Calculated properties

DFT-PBEsol run on CuAu-ordered InGaP2 (P-4m2) finished: orientationally averaged effective hole mass (harmonic average) = 0.161 mₑ